[PET-OMat-S (machine-learned potential)] K2LiAs [R3m] (remark: doubtful: it relaxed to a cell whose proportions differ from the given one's by over 8%): shear modulus (Hill average) = 7.61 GPa, Young's modulus (Hill average) = 18.00 GPa, elastic constant C11 = 34.55 GPa, elastic constant C12 = 9.58 GPa, elastic constant C13 = 2.86 GPa, elastic constant C33 = 8.04 GPa
[PET-MAD-S 1.6 (machine-learned potential)] InCs2Sb [Amm2]: shear modulus (Hill average) = 6.86 GPa, Young's modulus (Hill average) = 17.31 GPa, Poisson's ratio (Hill average) = 0.261, longitudinal speed of sound in a polycrystal = 2.213 km/s, transverse speed of sound in a polycrystal = 1.258 km/s, elastic Debye temperature = 114.5 K